Computed values

## Co4Si3Ge (Im-3m)
PBEsol results
density of states within about 0.4 eV of the Fermi level: 0.694 states/eV per atom
spin polarisation near the Fermi level: -32.91 %
largest spin moment on one atom: 0.533 μB
energy of mixing from CoSi and CoGe in the Pm-3m structure: 28.12 meV/atom

## Sr2HfSnO6 (C2/m), Al substituting for Sn, 1 in 4
r²SCAN results
net spin moment of the cell: 0.914 μB
largest spin moment on one atom: 0.101 μB

## Cd3SeTe2 (P31m)
r²SCAN results
lattice constant a: 7.855 Å
lattice constant c: 7.428 Å
density: 5.618 g/cm³
mean distance to the nearest neighbour: 2.735 Å
mean distance from Se to its 4 nearest neighbours: 2.688 Å

## 2H-NbS$_{2}$, nanosheet, 4-layer-thick film
PBE+D3(BJ) results
mean distance to the nearest neighbour: 2.466 Å
height between the outermost atoms: 21.10 Å
mean spacing of the layers: 5.987 Å

## AlNbO4 (P21), (100) surface, 14.6 Å film
r²SCAN results
electron affinity: 4.76 eV

## gallium aluminum nitride GaAlN$_{2}$ (Pmn2$_{1}$, orthorhombic), (100) face, slab thickness = 6.3 Å
LDA results
calculated smallest direct gap: 2.317 eV

## MgZnInAl$_{3}$O$_{8}$ (Cm, monoclinic)
r²SCAN results
remark: doubtful: it includes the strain energy of another functional's geometry
energy of mixing from Mg2InAl3O8 and Zn2InAl3O8 in the Cm structure: -0.043 meV/atom

## MoCrSiGe (P21)
PBEsol results
remark: doubtful: it includes the strain energy of another functional's geometry
formation energy: -0.18 eV/atom

## Ru-Rh-Co-Al compound RuRhCoAl$_{3}$ (Amm2, orthorhombic)
MACE-MPA-0 (machine-learned potential) results
shear modulus (Hill average): 119.9 GPa
Young's modulus (Hill average): 298.4 GPa
Poisson's ratio (Hill average): 0.244
longitudinal speed of sound in a polycrystal: 6.952 km/s
transverse speed of sound in a polycrystal: 4.045 km/s
elastic Debye temperature: 568.4 K

## tungsten molybdenum sulfide W$_{2}$MoS$_{6}$ (Cm, monoclinic), nanosheet, 3-layer-thick film
HSE06@PBE results
remark: doubtful
ionization energy: 5.49 eV

## indium gallium aluminum phosphide InGaAlP$_{3}$ (Imm2, orthorhombic), (010) face, slab thickness = 8.0 Å
HSE06@PBE results
electron affinity: 3.83 eV

## tantalum vanadium carbide TaVC (P3m1, trigonal)
PBEsol results
elastic constant C13: 130.8 GPa
elastic constant C33: 473.9 GPa
elastic constant C44: 97.36 GPa
Poisson's ratio (Hill average): 0.282
longitudinal speed of sound in a polycrystal: 6.145 km/s
transverse speed of sound in a polycrystal: 3.386 km/s